Within DFT-r2SCAN, RbHoO2 (R-3m) (remark: 4f moments left out) is found to have a magnetic moment per atom of 0.00 Bohr magnetons per atom. YH3 (yttrium(III) hydride) (P63/mmc) was studied in r2SCAN+rVV10, where its calculated VBM–CBM gap equals 0.00 eV. When YH3 (P-3c1) is measured, the band gap is 2.45 eV. Within DFT-PBE, a SrPb(111) slab (Cmcm) is found to have a γ_surf of 0.44 J m⁻². Within learned potential, on a structure that it relaxed and DFT didn't, a TiNbC2(10-14) slab (R-3m) is found to have a machine-learning force field (MLFF) adsorption energy ΔE_ads of H at a geometry relaxed only with the MLFF of 0.02 eV, an OH adsorption energy from a machine learning potential (structure relaxed with that potential, not DFT) of -0.02 eV and a MLIP-predicted ΔE_H* − ΔE_OH* on a structure relaxed with the MLIP only of 0.04 eV. Rb3CaH5 (P4/mmm) (element: H, temperature: 600, vacancies: 2) was studied in PET-MAD, by classical dynamics (remark: an upper limit), where its log₁₀ D*(H) (value or upper bound, 600 K, 2% H vacancies, uMLIP MD) equals -6.70 cm²/s and its log σ_ion (or upper bound) for H from uMLIP MD at T = 600 K and 2% H-site vacancy concentration equals -1.68 S/cm. Al2O3: α-Al2O3 with 1 C, 1 N and 1 O added, and 2 Al removed, in charge state −1, structure 6a9777 was studied in PBEsol, where its ΔE vs. initial structure equals -0.20 eV. Within DFT-r2SCAN, UFe2GeSi (I4mm) is found to have a calculated VBM–CBM gap of 0.00 eV. Within r2SCAN, Al4AsSb3 on Ga3InSb4 (ε = +0%) with cation-first stacking (remark: positive if it keeps its carrier in the second material) is found to have an offset between the valence band maxima of 0.352 eV and a conduction band edge offset of 0.439 eV.